{"formula": "CdZn5GeO8", "sg": "Immm", "xc": "rSCAN", "heat of formation [eV atom⁻¹]": -1.57}
{"formula": "InGa7Se7S", "sg": "P3m1", "xc": "PET-OMAD-S+D3(BJ) (machine-learned potential)", "lowest q = 0 optical phonon frequency ν_opt (minus sign if imaginary) [1/cm]": 15.11}
{"formula": "ZrTiO4", "sg": "Pmmm", "case": "+2.4% uniaxial strain along [010]", "xc": "SevenNet-l3i5 (machine-learned potential)", "energy difference ΔE with respect to the unstrained lattice [meV atom⁻¹]": 7.420, "uniaxial stress (+ tensile, − compressive) [GPa]": 8.031}
{"formula": "ReSTe", "sg": "P63mc", "xc": "optB88-vdW", "remark": "without LO-TO splitting", "maximum zone-center phonon frequency (no LO-TO splitting) [1/cm]": 367}
{"formula": "AlNi12P3", "sg": "P4/mmm", "case": "-1.6% biaxial strain in the (100) plane", "xc": "HISS", "mean atomic volume [A^3/atom]": 10.1}
{"formula": "Pt2Ni2CoRh", "sg": "Cm", "xc": "PBEsol", "mean atomic volume [A^3/atom]": 12.7}
{"formula": "M'-TaLuO4", "sg": "P2/c", "case": "-2% biaxial strain in the (100) plane", "xc": "PET-MAD-S 1.6 (machine-learned potential)", "energy difference ΔE with respect to the unstrained lattice [meV atom⁻¹]": 8.591, "average in-plane stress (tensile positive) [GPa]": -5.944}
{"formula": "Ru3B2", "sg": "Imma", "xc": "r²SCAN", "remark": "doubtful: it includes the strain energy of another functional's geometry", "heat of formation [eV atom⁻¹]": -0.07}